First-principles data

Co2Nb4O13 (C2/m, monoclinic) | r²SCAN+U | density: 4.85 g/cm³ | energy above competing phases: 46 meV/atom
Gd7Pd3 (P6_3mc, hexagonal) | DFT-r2SCAN | density: 8.52 g/cm³ | energy above competing phases: -22 meV/atom | cohesive energy: 4.58 eV/atom | states at Fermi level: 0.64 per eV per atom
Ca2V3O5 (P4_2/m, tetragonal) | DFT-r2SCAN | density: 4.61 g/cm³ | energy above competing phases: 79 meV/atom | cohesive energy: 5.81 eV/atom
Li5InS4 (I222) | DFT-r2SCAN | density: 2.35 g/cm³ | energy above competing phases: 49 meV/atom | cohesive energy: 3.52 eV/atom